Simulation summary

r2SCAN gives wurtzite BeS (space group P63mc) (-0.75% biaxial strain in the (11-20) plane) an energy relative to the unstrained structure of 1.213 meV per atom and an avg. in-plane stress (+ = tension) of -1.707 GPa.
PET-OMAD-S (machine-learned potential) predicts that VIr2Rh (space group P4/mmm, No. 123) (+1% (110) biaxial strain) has an energy relative to the unstrained structure of 5.461 meV per atom and an avg. in-plane stress (+ = tension) of 6.427 GPa.
PBEsol predicts that Zn2SnGeP4 (space group I-4) (+2.4% shear strain between [100] and [001]) has an energy relative to the unstrained structure of 2.215 meV per atom and a shear stress τ of 1.410 GPa.
HSE06 predicts that TaTe4 (space group P4/mcc) (+0.8% uniaxial strain along [001]) has an energy relative to the unstrained structure of 0.535 meV per atom and a tension-positive uniaxial stress of 0.763 GPa.
PBEsol+D3 gives Rb3NaAuICl2 (space group Pm, No. 6) (sheared by +2.25% between the [100] and [010] axes) an energy relative to the unstrained structure of 0.315 meV per atom and a shear stress τ of 0.141 GPa.
LDA predicts that montroydite (HgO) (space group Pnma, No. 62) (sheared by +1.12% between the [100] and [001] axes) has an energy relative to the unstrained structure of 0.057 meV per atom and a shear stress τ of 0.106 GPa.
PBEsol gives Sr2Ca4TeSe5 (space group C2, No. 5) (sheared by +3.38% between the [100] and [010] axes) an energy relative to the unstrained structure of 2.978 meV per atom and a shear stress τ of 1.018 GPa.
r2SCAN+rVV10+SOC predicts that Tl2Pb2S3 (space group C2/m) (-1% biaxial strain in the (001) plane) has an energy relative to the unstrained structure of 1.254 meV per atom and an avg. in-plane stress (+ = tension) of -0.736 GPa.
r2SCAN+rVV10 gives SnPb2O4 (space group P1, No. 1) (+1.5% (001) biaxial strain) an energy relative to the unstrained structure of 2.672 meV per atom and an avg. in-plane stress (+ = tension) of 1.627 GPa.
r2SCAN+rVV10 gives α-TeO2 (under uniaxial strain of +1.2% in the [100] direction) an energy relative to the unstrained structure of -0.052 meV per atom and a tension-positive uniaxial stress of -0.090 GPa.
PET-MAD-S 1.6 (machine-learned potential) gives Ti2Rh (space group I4/mmm, No. 139) (-1% (100) biaxial strain) an energy relative to the unstrained structure of 1.647 meV per atom and an avg. in-plane stress (+ = tension) of -1.861 GPa.
PBEsol predicts that Mg3N2 (space group P63/mmc) (+2% biaxial strain in the (0001) plane) has an energy relative to the unstrained structure of 8.193 meV per atom and an avg. in-plane stress (+ = tension) of 5.100 GPa.